{"compound": "SnPt3Se8", "space_group": "C2/m", "system": "+3.38% shear, axes [010] and [100]", "method": "r²SCAN+D3(BJ)", "average distance from each atom to its closest neighbor [Å]": 2.529, "shortest Se–neighbor distance in the first coordination shell [Å]": 2.515, "largest Se–ligand distance in the first coordination shell [Å]": 2.694}
{"compound": "ordered In0.75Ga0.25As", "space_group": "I4/mmm", "system": "+1.6% biaxial strain parallel to (001), zero out-of-plane strain", "method": "r2SCAN", "average distance from each atom to its closest neighbor [Å]": 2.749, "shortest Ga–neighbor distance in the first coordination shell [Å]": 2.648, "largest Ga–ligand distance in the first coordination shell [Å]": 2.853}